Calculated properties

vitreous ZrO2, reaction Zr-O + H2O → Zr-OH + H-O of one molecule with one Zr-O bond, one typical site with d(Zr–O) = 2.02 Å, CN(attacked Zr) = 7 O, CN(leaving O) = 3 Zr, ∠Zr–O–Zr = 107° and 145° to this bond, evaluated in the reactant complex by r²SCAN+rVV10 (remark: a learned potential made the glass; other bonds change too) → Bader charge of the attacked Zr 2.66 e, Bader charge of the leaving O -1.32 e, Bader charge of the molecule's O -1.35 e, Bader charge of the transferred H 0.63 e
vitreous ZrSiO4, reaction Zr-O + H2O → Zr-OH + H-O of one molecule with one Zr-O bond, at one 2.23 Å bond picked as typical, with the attacked Zr bonded to 7 O, and the leaving O to 4 Zr at angles of 97°, 109° and 140° to the bond, with the molecule beside it, before it reacts by r²SCAN+rVV10 (remark: a learned potential made the glass; other bonds change too) → Bader charge of the attacked Zr 2.73 e, Bader charge of the leaving O -1.32 e, Bader charge of the molecule's O -1.32 e, Bader charge of the transferred H 0.66 e